First-principles data

At the r2SCAN+rVV10 level, orthorhombic antipolar HfO₂ (space group No. 61, Pbca) containing barium on 3.12% and molybdenum on 3.12% of its cation sites (fully relaxed Hf₃₀BaMoO₆₄ supercell, one special quasi-random structure) shows a mean Bader charge of Ba of 1.53 e, a mean Bader charge of Hf of 2.73 e, a mean Bader charge of Mo of 2.85 e and a mean Bader charge of O of -1.35 e. At the r2SCAN+rVV10 level, Ba-substituted polar orthorhombic Hf₀.₅Zr₀.₅O₂ with Ba on 3.12% of cation sites and 1.56% of the O sites vacant to compensate it (in-plane cell vectors of the polar phase's (001) plane scaled by -3% biaxial strain, own orientation of lowest energy, one special quasi-random Zr₁₆Hf₁₅BaO₆₃ cell) shows a mean Bader charge of Ba of 1.53 e, a mean Bader charge of Hf of 2.72 e, a mean Bader charge of Zr of 2.68 e and a mean Bader charge of O of -1.35 e.